Sc<sub>3</sub>CoGa<sub>3</sub>Ge<sub>2</sub> (space group P31m), Al<sub>Ge</sub>, 1-in-6 replacement; r2SCAN-L (remark: doubtful: it includes the strain energy of another functional's geometry); substitutional energy 0.52 eV
HfS<sub>3</sub> (hafnium trisulphide) (space group P2<sub>1</sub>/m), vanadium at the Hf position, 1-in-8 replacement; r2SCAN+D3(BJ); substitutional energy 2.67 eV